ordered Cu2GeSe0.5S2.5 (space group No. 1) by HSE06 => excess enthalpy over a mechanical mixture of Cc Cu2GeSe3 and Cc Cu2GeS3 8.280 meV per atom